Compound & System & Method & Remark & Result \\
\hline
CH$_3$ adsorbed on CO-precovered Mo(110) with 7.1 CO per nm² & supercell area of 1.12 nm² & rev-vdW-DF2 & this method missed its lab check on clean surfaces & adsorption energy ΔE$_{ads}$ (exothermic negative) -2.36 eV; weakening of adsorption relative to the clean surface (positive if weaker) 0.32 eV \\
adsorbed AlH$_3$(N(CH$_3$)$_3$) on NiAl(100) with Al termination & - & optB88-vdW//rev-vdW-DF2 & the same calculation in rev-vdW-DF2 missed its lab check & adsorption energy ΔE$_{ads}$ (exothermic negative) -2.75 eV; formation energy referenced to solid Al and gas-phase CH$_4$, NH$_3$ and H$_2$ -0.37 eV \\
Ru(dmbd)(CO)3 adsorbed on Ru(10-15) precovered with 11.8 H per nm² & 1.69 nm² cell, dmbd: 2,3-dimethylbutadiene & RPBE//rev-vdW-DF2 & the same calculation in rev-vdW-DF2 missed its lab check on clean surfaces; an adsorbed state may be short-lived; it may split as it lands & adsorption energy ΔE$_{ads}$ (exothermic negative) 0.52 eV; weakening of adsorption relative to the clean surface (positive if weaker) 2.41 eV \\
CO$_2$ adsorbed on the mixed aluminum/cobalt-terminated (110) face of CoAl already covered with 6.6 CO species per square nanometer & supercell area of 0.91 nm² & optB88-vdW//rev-vdW-DF2 & the same calculation in rev-vdW-DF2 missed its lab check on clean surfaces; the layer rearranges into a higher form than its reference, and a lower one may exist & adsorption energy ΔE$_{ads}$ (exothermic negative) -0.69 eV; weakening of adsorption relative to the clean surface (positive if weaker) 0.22 eV \\
ZrCl4 adsorbed on AlN(10-10), with one OH on each top Al and one H on each top N & coverage 1.08 per nm², intact & rev-vdW-DF2//r²SCAN+rVV10 & not checked against measurements; the surface is metastable, as it has a lower form & adsorbate binding energy E$_b$ (more negative = stronger binding) -2.03 eV \\
iodine atom adsorbed on Al-terminated θ-CuAl$_2$(001) precovered with H at 19.2 per nm² & supercell area of 1.46 nm² & optB88-vdW//rev-vdW-DF2 & the same calculation in rev-vdW-DF2 missed its lab check on clean surfaces; the layer rearranges into a higher form than its reference, and a lower one may exist & adsorption energy ΔE$_{ads}$ (exothermic negative) -2.65 eV; weakening of adsorption relative to the clean surface (positive if weaker) 0.17 eV \\
W(CO)$_6$ on the aminated (001) surface of monoclinic HfO$_2$, carrying 3.8 bridging NH$_2$ and 3.8 bridging OH groups per nm² & intact molecule, surface coverage 0.95 nm^-2 & HSE06-D3//r²SCAN+rVV10 & not checked against measurements; the surface is metastable, as it has a lower form; at best metastable, as a reacted form is lower in r2SCAN+rVV10 & adsorbate binding energy E$_b$ (more negative = stronger binding) -0.78 eV \\
CH$_3$I on (010)-oriented NiSi with a mixed Ni/Si terminating layer (crystal axes chosen so that b < a < c) & - & r²SCAN+rVV10//rev-vdW-DF2 & the same calculation in rev-vdW-DF2 missed its lab check & adsorption energy ΔE$_{ads}$ (exothermic negative) -0.73 eV; formation energy (gas-phase references: CH$_4$, HI, H$_2$) 0.00 eV \\
Al(CH$_3$)$_2$Cl* on Al/Sc-terminated Al$_3$Sc(111) with Sc* preadsorbed at 10.3 nm⁻² & supercell area of 1.16 nm² & optB88-vdW//rev-vdW-DF2 & the same calculation in rev-vdW-DF2 missed its lab check on clean surfaces; the surface itself rearranges; the program warned about an electronic state; an adsorbed state may be short-lived; it may split as it lands & adsorption energy ΔE$_{ads}$ (exothermic negative) -3.05 eV \\
NF$_3$ adsorbed on a bare In$_{0.5}$Ga$_{0.5}$As(110) slab & intact molecule, surface coverage 0.69 nm^-2 & HSE06-D3//r²SCAN+rVV10 & the same calculation in r2SCAN+rVV10 missed its lab check; the alloy is an ordered stand-in; at best metastable, as a reacted form is lower in r2SCAN+rVV10 & adsorbate binding energy E$_b$ (more negative = stronger binding) -0.21 eV \\
AlH3(N(CH3)3) adsorbed on Al-terminated RuAl(100) precovered with 2.5 Me-amd per nm² & 1.61 nm² cell, Me-amd: N,N'-dimethylacetamidinate & rev-vdW-DF2 & this method missed its lab check on clean surfaces & adsorption energy ΔE$_{ads}$ (exothermic negative) -1.61 eV \\
AlI$_3$/Al-terminated Al$_3$Ti(110) with an F precoverage of 15.0 nm⁻² & supercell area of 1.4 nm² & r²SCAN+rVV10//rev-vdW-DF2 & the same calculation in rev-vdW-DF2 missed its lab check on clean surfaces; the surface itself rearranges; it may split as it lands; the layer has a lower arrangement that the search missed; may include a further rebuilding of the surface & adsorption energy ΔE$_{ads}$ (exothermic negative) -1.40 eV \\